Calculated properties

Compound  Symmetry  Case  Method  Remark  Result
trinickel silicide  Pm-3m  F interstitial (F_i), most stable site, F next to 1 Si and 3 Ni  r2SCAN meta-GGA  -  minimum F-Si distance 1.70 Å; minimum F-Ni distance 1.93 Å; shortest distance from F to any Si site of the undistorted host lattice 1.33 Å
bare Si(100) slab with p(2×2) dimer buckling  -  Si atom (in SiH3; bonded to 3 H, and to Si of the surface) of reacted SiH4 (split into SiH3 (on Si) and H (on Si)), coverage 0.85 per nm²  r²SCAN ΔSCF on r²SCAN+rVV10 geometries  not checked against measurements; other products may be lower  Si 2p3/2 core-level shift with respect to Si bound to 4 H atoms in gaseous SiH4 -1.84 eV; Si 2p3/2 binding-energy shift excluding final-state relaxation, relative to Si coordinated to 4 H in gaseous SiH4 0.67 eV; final-state relaxation contribution to the Si 2p3/2 chemical shift from silicon bonded to 4 hydrogen atoms in the free SiH4 molecule -2.51 eV
gaseous Si(nPr)(OMe)2  -  name: dimethoxo(propyl)silicon  PBE0-D3(BJ)//ωB97X-D3(BJ)  not checked against measurements  vertical IE 7.14 eV; adiabatic ionization energy 5.82 eV; vertical electron affinity 0.29 eV; adiabatic electron affinity EA_ad 1.07 eV; anion VDE 1.79 eV
gas-phase dissociative electron attachment e⁻ + HfCl3(dmp) → HfCl3 + dmp⁻  -  dmp: 3-dimethylaminopropyl  r²SCAN-D4//ωB97X-D3(BJ)  not checked against measurements  thermochemical onset at 0 K 4.00 eV
gas-phase dissociative electron attachment e⁻ + toluene → Ph + CH3⁻  -  -  ωB97M-V//ωB97X-D3(BJ)  not checked against measurements  thermochemical onset at 0 K 4.37 eV
the reaction Cu(vtms)* → Cu* + vtms* on Al-terminated θ-CuAl2(001)  -  vtms: vinyltrimethylsilane, SiC5H12  harmonic transition-state theory on optB88-vdW//rev-vdW-DF2  the same calculation in rev-vdW-DF2 missed its lab check on barriers; the saddle has no imaginary mode on a rigid slab; the surface itself rearranges  log10(kf/s⁻¹) at 200 °C 10.0; log10(kf/s⁻¹) at 300 °C 10.3; log10(kf/s⁻¹) at 400 °C 10.5
the reaction cyclo[C(CHCH3)CHCHCHCH]* + O* → cyclo[C(CHCH2)CHCHCHCH]* + OH* on Mo(110)  -  -  r²SCAN+rVV10//rev-vdW-DF2  the same calculation in rev-vdW-DF2 missed its lab check  Ea relative to separately adsorbed reactants 1.16 eV
the reaction AlH(CH3)2* → Al(CH3)2* + H* on Al-terminated γ-TiAl(110)  -  -  harmonic transition-state theory on rev-vdW-DF2  this method missed its lab check on barriers; further bonds break past the saddle  log10(kf/s⁻¹) at 200 °C 13.0; log10(kf/s⁻¹) at 300 °C 13.0; log10(kf/s⁻¹) at 400 °C 13.0; log₁₀(k_−1/s⁻¹), reverse step, per site with θ = 1 for each reacting adsorbate, T = 300 °C 10.3; log10 of the reactive uptake coefficient per gas-surface collision at T = 300 °C 0.0
aqueous conversion of [Cd(H2O2)(OH)2(H2O)2] (distorted square pyramidal, singlet, ligand bound by 1 OH, protonated at O and coordinated O) to [Cd(HO2)(OH)(H2O)3] (square pyramidal, singlet, ligand bound by 1 O, protonated at O)  -  balanced by liquid water; ligand, in any protonation state: peroxide  ωB97M-V/SMD//B3LYP-D4 with no outer waters  not checked against measurements  standard-state Gibbs free energy change (25 °C) -2.2 kJ/mol
metal-insulator-metal stack (amorphous SiO2, Ru(0001) electrodes, O excess of 1.1 atoms/nm²)  -  O atom (bonded to 1 Si at 1.58 Å and 1 Ru at 2.00 Å with an angle of 119°; 2.0 Å into the amorphous SiO2 from the electrode's outer plane) in a stack  PBEsol ΔSCF on r²SCAN geometries  atoms' shifts narrowly missed their lab check; one small model of the interface; the oxide's binding energies are probably too high  O 1s CEBE (zero at EF, scale calibrated to one measured line) 530.26 eV
gaseous IrF(CO)  -  name: carbonylfluoroiridium  binary-encounter-Bethe (BEB) theory on Hartree-Fock orbitals with an ωB97M-V threshold  not checked against measurements; Hartree-Fock's electronic state may differ from DFT's  electron-impact TICS at 12 eV 0.197 Å²; electron-impact TICS at 15 eV 0.893 Å²; electron-impact TICS at 20 eV 2.45 Å²; electron-impact TICS at 30 eV 5.19 Å²; electron-impact TICS at 50 eV 7.72 Å²; electron-impact TICS at 70 eV 8.57 Å²
gas-phase dissociation B(CH2SiMe3)Cl2 → B(CH2SiMe3)Cl + Cl  -  -  ωB97M-V//ωB97X-D3(BJ)  not checked against measurements  BDE(0 K) 5.31 eV
ZrSi2  Cmcm  Si vacancy, the 4c Si site whose nearest neighbor is Si at 2.39 Å  r2SCAN meta-GGA  -  relaxation volume in a 216-site supercell -4.7 Å^3; distance from the vacancy to the nearest Si atom 2.09 Å
bixbyite indium sesquioxide  -  C–H complex (C_O–H_i), charge +1, C1 symmetry, local vibrational mode: the 5th highest of 6, mainly a stretch of In-C  r2SCAN meta-GGA  its lab check passed, but had no case like this  harmonic wavenumber ν̃ 696 cm^-1; ω_harm (¹²C → ¹³C at the defect's C) 671 cm^-1
clean (110) surface of tungsten  -  methoxo(methyl)bis(methylcyclopentadienyl)hafnium adsorbed on a full inhibitor layer of acetic acid (bound by AcOH → C2H3O2* + ½ H2; 7.4 per nm²), 1.48 nm² cell  transition-state theory on r²SCAN+rVV10  not checked against measurements; with estimated vibrations  lg(k_des/s⁻¹), molecular desorption, T = 150 °C 12.4
the reactant complex of the gas-phase oxidative addition Co(CO)2(NO) + CH3OH → CoH(CH3O)(CO)2(NO)  -  singlet  ωB97X-D3(BJ)  spin-contaminated  ΔS(298 K, 1 bar) relative to separated reactants -149.9 J/(mol K); total Hirshfeld charge of the reactant 1 fragment -0.20 e; magnitude of the net spin population on the first reactant's atoms 0.01